Computed values

PBEsol run on hexagonal close-packed yttrium, at 6 GPa finished: (V − V0)/V0 = -11.48 %